rev-vdW-DF2 run on Al3NiRh2TiHf2 (Amm2, #38), neutral Al-on-Rh antisite (Al_Rh), 27-atom supercell finished: N(E) within ~0.4 eV of EF = 0.472 states/eV per atom
r²SCAN+rVV10 run on hexagonal ZrO (P-62m, #189) finished: N(E) within ~0.4 eV of EF = 0.051 states/eV per atom
TM run on VTiTa3C5 (R3m, #160) finished: N(E) within ~0.4 eV of EF = 0.353 states/eV per atom
r2SCAN meta-GGA run on Fe3Mo4 (Cmmm, #65), neutral Mo vacancy (V_Mo) (14-fold site), 42-atom supercell (remark: doubtful: the cells may be in different spin or electronic states, so their differences needn't come from the stated change) finished: N(E) within ~0.4 eV of EF = 0.925 states/eV per atom, near-EF spin polarization = -5.09 %, total spin moment ms of the cell = 6.947 Bohr magnetons, maximum atom-resolved spin moment = 2.702 Bohr magnetons
DFT (PBEsol) run on double perovskite YbNaCs2Cl6, substitutional O impurity at the Cl site (O_Cl), site fraction 1/24 (remark: doubtful) finished: N(E) within ~0.4 eV of EF = 0.525 states/eV per atom
r2SCAN meta-GGA run on Au3PtY4 (Pmm2, #25), substitutional Zn impurity at the Au site (Zn_Au) (site 1 of 3), site fraction 1/12 finished: N(E) within ~0.4 eV of EF = 0.664 states/eV per atom
EV93 run on InAlW2O8 (C2/c, #15) finished: N(E) within ~0.4 eV of EF = 0.418 states/eV per atom
DFT (PBEsol) run on AlCu3 (Pm-3n, #223), substitutional Cd impurity at the Al site (Cd_Al), site fraction 1/8 finished: N(E) within ~0.4 eV of EF = 0.298 states/eV per atom
BEEF-vdW run on Rh (Fm-3m), Mg substituting for Rh, 1 in 27 finished: N(E) within ~0.4 eV of EF = 1.540 states/eV per atom
TASK run on Pb3ZnSe4 (Pm-3m, #221) (remark: doubtful) finished: N(E) within ~0.4 eV of EF = 0.123 states/eV per atom
r2SCAN meta-GGA run on Ga2Al4N3As3 (P3m1), neutral Ga vacancy (4-fold site), 36-atom cell finished: N(E) within ~0.4 eV of EF = 0.119 states/eV per atom
vdW-DF2 run on Zn4La2MgSi3 (P-4m2, #115), substitutional Ni impurity at the Zn site (Ni_Zn) (site 3 of 3), 25% Ni doping finished: N(E) within ~0.4 eV of EF = 0.379 states/eV per atom
r2SCAN meta-GGA run on In2Au3Ni4 (C2/m, #12) finished: N(E) within ~0.4 eV of EF = 0.639 states/eV per atom
DFT-LDA run on A15 Cr3Si, substitutional Pd impurity at the Cr site (Pd_Cr), site fraction 1/24 finished: N(E) within ~0.4 eV of EF = 0.788 states/eV per atom
mBEEF run on Sn2GeSi9 (P3m1, #156), neutral Sn vacancy (V_Sn) (next to 3 Ge and 1 Si), 48-atom supercell finished: N(E) within ~0.4 eV of EF = 0.160 states/eV per atom
DFT (PBEsol) run on Mg2RhGa (P63/mmc) finished: N(E) within ~0.4 eV of EF = 0.519 states/eV per atom
HISS run on MoCrC2 (P-3m1), neutral Cr vacancy (site 2 of 2), 32-atom cell finished: N(E) within ~0.4 eV of EF = 0.349 states/eV per atom
DFT (PBEsol) run on InAg3Mg4 (P4/mmm, #123), substitutional Tl impurity at the In site (Tl_In), site fraction 1/4 finished: N(E) within ~0.4 eV of EF = 0.273 states/eV per atom
HSE06 hybrid DFT run on Zr2InGa2 (P4/mbm), neutral Zr interstitial, 30-atom cell finished: N(E) within ~0.4 eV of EF = 0.412 states/eV per atom
DFT (PBEsol) run on Yb5Ag3 (Fmmm), Hf substituting for Yb (9-fold site), 1 in 20 (remark: doubtful) finished: N(E) within ~0.4 eV of EF = 6.221 states/eV per atom
AM05 run on Ga2PdY2 (C2/m, #12) finished: N(E) within ~0.4 eV of EF = 0.754 states/eV per atom
r²SCAN+D3(BJ) run on Zn6Cu5Pd (Cmmm, #65) finished: N(E) within ~0.4 eV of EF = 0.261 states/eV per atom
r2SCAN meta-GGA run on WZrN2 (P-6m2, #187), neutral interstitial W (W_i), 32-atom supercell finished: N(E) within ~0.4 eV of EF = 0.375 states/eV per atom
mBEEF run on CaRh2GeP (I4mm), In substituting for Ge, 11.1% In finished: N(E) within ~0.4 eV of EF = 0.426 states/eV per atom
r2SCAN meta-GGA run on GaIr2Sr2Si (P4mm, #99), substitutional As impurity at the Si site (As_Si), site fraction 1/4 finished: N(E) within ~0.4 eV of EF = 0.476 states/eV per atom
TM run on TaHf2Se3Te3 (P3m1, #156) finished: N(E) within ~0.4 eV of EF = 0.366 states/eV per atom
r²SCAN+SOC run on Ta2W2MoSi10 (Fmm2) finished: N(E) within ~0.4 eV of EF = 0.206 states/eV per atom
r²SCAN+rVV10 run on Pt3Se4 (R-3m), Cl substituting for Se (site 2 of 2), 1 in 16 finished: N(E) within ~0.4 eV of EF = 0.308 states/eV per atom
r2SCAN meta-GGA run on CdMgSSe (P4/mmm, #123), substitutional Au impurity at the Mg site (Au_Mg), site fraction 1/8 finished: N(E) within ~0.4 eV of EF = 0.100 states/eV per atom
BEEF-vdW run on WP2 (C2/m) finished: N(E) within ~0.4 eV of EF = 0.327 states/eV per atom
r2SCAN meta-GGA run on Co5Se8 (I-4m2, #119), neutral Se vacancy (V_Se) (3-fold site), 26-atom supercell finished: N(E) within ~0.4 eV of EF = 0.653 states/eV per atom
EV93 run on AlPt5 (Cmmm, #65), substitutional Au impurity at the Pt site (Au_Pt) (site 1 of 3), site fraction 1/30 finished: N(E) within ~0.4 eV of EF = 0.709 states/eV per atom